Calculated properties

Zr6PtIn in Pm-3, neutral Pt monovacancy (VPt), supercell size: 32 atoms by r2SCAN+SOC -> density of states within about 0.4 eV of the Fermi level 1.009 states/eV per atom
Sc2HfIr9 in P4/mmm, Pt substituting for Ir (site 1 of 4), 1 in 18 by HISS -> density of states within about 0.4 eV of the Fermi level 0.581 states/eV per atom